{"formula": "Ca2IrCuN2", "sg": "Pmmm, #47", "xc": "EV93", "DOS near EF (about ±0.2 eV) [states/eV per atom]": 0.315}
{"formula": "ordered HfZn0.5Cd0.5", "sg": "P4/mmm, #123", "xc": "r2SCAN meta-GGA", "electron-phonon resistivity at 300 K [μΩ-cm]": 27.2}
{"formula": "Hf3PbO8", "sg": "I-42m, #121", "xc": "HISS+SOC", "computed band gap [eV]": 4.29}
{"formula": "HfZn3", "sg": "P4/mmm, #123", "xc": "r²SCAN+SOC", "remark": "doubtful", "average vF [10⁵ m/s]": 7.032}
{"formula": "Li2InAlSeS3", "sg": "P1, #1", "case": "ε_biax = -1.6% in the (001) plane", "xc": "HSE06 hybrid DFT", "maximum first-shell bond length around lithium [Å]": 2.535, "ε⊥ (normal to the (001) plane) [%]": 1.885}
{"formula": "Mg3Sn3S2Se4", "sg": "P-3m1, #164", "xc": "optB88-vdW", "remark": "doubtful: it includes the strain energy of another functional's geometry", "E_f [eV atom⁻¹]": -0.96}
{"formula": "K3TaSeTe3", "sg": "R3m, #160", "case": "+2.4% [1-100] uniaxial strain", "xc": "MACE-MPA-0 (machine-learned potential)", "strain energy Es [meV/atom]": 0.782, "tension-positive uniaxial stress [GPa]": 0.275}
{"formula": "CaMgAu2Ga", "sg": "I-4m2, #119", "xc": "r2SCAN meta-GGA", "phonon-limited basal-plane resistivity at 300 K [μΩ-cm]": 15.64, "c-axis resistivity due to electron-phonon scattering at 300 K [μΩ-cm]": 18.40, "λep": 0.483, "300 K electron mean free path [nm]": 7.426}
{"formula": "Ca2LaNbO6", "sg": "R3, #146", "case": "ε_biax = -2% in the (0001) plane", "xc": "MACE-MPA-0 (machine-learned potential)", "strain energy Es [meV/atom]": 8.331, "avg. in-plane stress (+ = tension) [GPa]": -4.555}
{"formula": "Be2CdS2Se", "sg": "Cmc21", "xc": "SCAN", "electron effective mass [m₀]": 0.51}
{"formula": "Ti2Se", "sg": "P4/nmm, #129", "case": "using the Zr2Se cell parameters", "xc": "GGA-PBEsol", "c-axis resistivity scaling figure of merit (ρ0λ) [10⁻¹⁶ Ω m²]": 153.4}
{"formula": "BaSb2O4", "sg": "R-3m, #166", "xc": "rVV10", "remark": "without LO-TO splitting", "maximum zone-center phonon frequency (no LO-TO splitting) [1/cm]": 702}